Computed values

Compound; Space group; Functional; net magnetization [μB/atom]
Rh3CrO6; R3; r2SCAN+U; 0.30